Simulation summary

1. MnPtSb (space group P4_2/mmc, no. 131): r2SCAN magnetic moment per atom 1.54 Bohr magnetons per atom; vs experiment: MnPtSb (C1b, F-43m): saturation moment per atom 1.38 μB